Calculated properties

Within r2SCAN+rVV10, the band of the antisymmetric N-C stretch of CH3 bonded to N (mixed with the rock of CH3 bonded to N; the lower in wavenumber of 2 such; one mode per cell) at the reacting site after the step O-Mo(NMe2)3* → O-MoH(NMe2)2* + MeN=CH2 (earlier: Mo(NMe2)4 binds at O-H and loses NMe2 as HNMe2) on (101) surface of α-cristobalite SiO2 with 4.9 Q³ silanols/nm² (cell covering 1.6 square nanometres) (remark: the product may have lower forms) is found to have an average length of the bonds undergoing the stretching vibration of 1.461 Å, a bond-parallel Cartesian force constant k_∥ between the two bonded atoms of 17.7 eV/Å² and a weight of the assigned motion in the band of 45 %.

TiBr* decomposition into Ti* and Br* on the Al-terminated (110) surface of Al3Ti precovered with 5.7 Al(CH3) species per nm² (1.4 nm² of surface per periodic cell) was studied in optB88-vdW//rev-vdW-DF2 (remark: the same calculation in rev-vdW-DF2 missed its lab check on clean surfaces' barriers; the layer rearranges into a lower form than its reference; an adsorbed state may be short-lived; the layer has a lower arrangement that the search missed; the barrier may be too high, as the path starts above the reactants' lowest state; the saddle has no imaginary mode on a rigid slab; counts from the reactant's rearranged layer; the top may be too high, as its layer is in a higher form than the reactant's; the search may have missed a lower arrangement of the layer), where its activation barrier for the back reaction starting from separately adsorbed products equals 0.86 eV.

TiBr4(g) + 6 SiH2I2(g) → TiSi2(s) + 4 SiBrI3(g) + 6 H2(g) was studied in ωB97M-V with measured sublimation enthalpies and rev-vdW-DF2's formation energy of the solid (remark: this method missed its lab check), where its enthalpy of reaction at 298 K equals -1.11 eV.

two-step (AB) thermal ALD of Mo on single-crystal Mo(110), A = Mo(C6H6)(CO)3, B = H2O2 (doses: 10 Pa for 2 s then 100 Pa for 10 s, with 5 s purges) was studied in a mean-field microkinetic model on RPBE//rev-vdW-DF2 (worse than guessing on published processes) (remark: this model missed its lab check; the model has no sink for the precursor's carbon, so any that stays limits growth; saturation is unsure, as dense layers rebuild the surface; near this end, the lack of growth may be false, as a ligand can't leave in the model), where its onset temperature of the ALD window in a scan from 50 to 400 °C equals 150 °C.

Si–Ge bond oxidation by aqueous H2O2/HF in the Si(OH)3-GeH3 cluster model of SiGe (3 extra waters included explicitly, relative to the preassociated etchant at 1 M, multistep oxidation path) was studied in ωB97M-V/C-PCM//B3LYP-D4 (remark: this method missed its lab check), where its Gibbs free energy of the reactant complex relative to the separated reactants at 25 °C equals 16.4 kJ/mol, its G_rel of the intermediate (adduct, 25 °C, separated reactants as reference) equals 70.7 kJ/mol, its Gibbs free energy of TS2 relative to the free reactants at 25 °C (Ge–O forms, Si–Ge breaks, O–O breaks and 3 H transfers) equals 104.5 kJ/mol and its relative free energy of the product complex (PC) at 25 °C, with the sum of the isolated reactants set to zero equals -483.6 kJ/mol.

An O atom (bonded to 2 In and 2 Zn; 3.94 Å from the defect) at interstitial H (charge -1; as a hydroxyl; nearest metals Zn at 2.4 Å, Zn at 2.5 Å, In at 2.9 Å, Zn at 3.0 Å and In at 3.1 Å) in amorphous In-Zn oxide (In:Zn = 1:2) was studied in HSE06 on r2SCAN geometries (remark: such values missed their lab check; a learned potential made the glass; it may ionize in a larger cell; metals trap two of the electrons, and in HSE06 such forms are almost never as stable as charge +1; includes a lasting rearrangement of the glass), where its electric quadrupole coupling constant C_Q of the O-17 nucleus equals 2.69 MHz.

Within TASK, a Si dangling bond (backed by three Si, a centre of the Pb family) near the interface of HfO2/SiO2 bilayer on Si(110) (depth 0.6 Å in the Si, lower (110) face against SiO2, interface 4) (remark: one site in one model; one charge is only metastable; the same calculation in HSE06 failed its lab check) is found to have an E(+1/0) − E_V, with E_V of Si of -0.34 eV.

The substitutional Co-Cl pair (both on Cu sites) in cubic copper in Fm-3m, #225 (108-site cell, d_pair = 2.37 Å, site-to-site distance 2.53 Å, 4 host neighbors in common) was studied in r2SCAN (remark: this method missed its lab check on indium's pairs in Cu and Ag; a lower filling of the d orbitals may be missing), where its pair binding energy (positive when binding is favorable) equals 0.023 eV.

Within r2SCAN+rVV10, rock salt ZnO with Hf on 4.17% of the cation sites and compensating vacancies on 4.17% of the cation sites (stress-free, one quasi-random Zn44Hf2O48 cell) is found to have a volume per cation site of 19.36 Å3.

Within r2SCAN, the C-O interstitial pair in cubic rhodium in Fm-3m, #225 (pair at 2.24 Å in a cell of 108 lattice sites, bridged by 3 host atoms, 6 Rh in the first shell of C, 4 in that of O) (remark: not checked against measurements; may not be converged with the cell's size) is found to have a pair binding energy (positive when binding is favorable) of -1.415 eV.

the reaction Ni(tmeda)Cl2* → Ni(tmeda)Cl* + Cl* on Ni/Si-terminated NiSi(111) precovered with 5.2 CH3 per nm² (1.54 nm² cell, tmeda: tetramethylethylenediamine) was studied in r2SCAN+rVV10//rev-vdW-DF2 (remark: the same calculation in rev-vdW-DF2 missed its lab check on clean surfaces' barriers; DFT didn't follow the whole path; may be bound too weakly, as this method favours another spin), where its forward activation barrier from the adsorbed reactant equals 0.73 eV and its transition-state energy referenced to the vapour-phase reactant equals 0.64 eV.

An In atom (bonded to 6 O; 3.92 Å from the defect) at an O vacancy holding one H (charge +1; as H on metal; the missing O was bonded to 3 In; nearest metals In at 2.2 Å, In at 2.5 Å, In at 2.6 Å, In at 2.8 Å and Ga at 3.0 Å) in amorphous In-Ga-O with In:Ga = 3:1 was studied in LAK on r2SCAN geometries (remark: such values missed their lab check, which had only other elements; a learned potential made the glass), where its C_Q (e²qQ/h) of ¹¹⁵In equals 152 MHz.

Within r2SCAN, the O interstitial at the SiO2/Si0.75Ge0.25(110) interface (Si0.75Ge0.25 strained to Si) (9.2 Å into the Si0.75Ge0.25 from interface 2, bonded to 2 Si at charge 0) (remark: one site in one model; shallow levels aren't counted) is found to have a charge state stable throughout the band gap of Si0.75Ge0.25 of 0.00 e.

Within r2SCAN, substitutional gallium on the magnesium site neighboring substitutional sodium on the magnesium site in magnesium oxide (charge-state-specific ground-state geometry) (remark: the pair may not be bound; not checked against measurements) is found to have a lowest eigenvalue of the elastic dipole tensor in charge state -2, with the Fermi level at the VBM (positive for lattice expansion) of 20.2 eV, an intermediate principal value of the elastic dipole tensor (positive = expansive) for charge state -2, Fermi level at the VBM of 21.9 eV and a highest principal component of the elastic dipole tensor, P_max (charge state -2, Fermi level at the valence band maximum, positive for expansion of the host) of 23.6 eV.

gaseous GaH(OH)2 (name: hydridodihydroxogallium) was studied in G0W0@ωB97X-D3(BJ)//ωB97X-D3(BJ), where its electron binding energy of occupied level 1, numbered downward from the highest with degenerate levels taken together equals 11.6 eV.

Within r2SCAN+rVV10, the reaction SiH4(g) → SiH3* + H* (dissociative adsorption; SiH3 goes to the As atom and H to the In atom) at a threefold atom at the trench's edge and the dimer atom that it bears (bare In and bare As) on clean InAs(001)(2×4)-β2 (cell cross-section 2.96 nm² parallel to the surface) is found to have a ZPE correction to the activation barrier, relative to the adsorbed state of -0.04 eV, a zero-point vibrational contribution to the energy of the activated complex, relative to the separated reactants of -0.01 eV, a ZPE correction to the adsorption energy of the unreacted adsorbed state of 0.03 eV and a ZPE correction to the reaction energy, separated reactants → product of 0.00 eV.